cubic SiC (3C, F-43m) with 3.7% of the silicon atoms replaced by tellurium (1.8×10²¹ cm⁻³), without spin-orbit coupling, r2SCAN cell size and shape kept as before doping, periodically spaced neutral dopants, local point group -43m by TASK on r2SCAN geometries (remark: the same calculation in HSE06 missed its lab check; another form is close in energy, and other methods may prefer it) => calculated bandgap shift of the undoped host with the same number of added electrons and a uniform compensating background -0.102 eV, optical effective mass m*$_{opt}$ of the dopant-free host with as many extra electrons and a uniform neutralizing background 0.392 m_e, unscreened Drude plasma energy with the dopants replaced by jellium at the same free-electron density 3.55 eV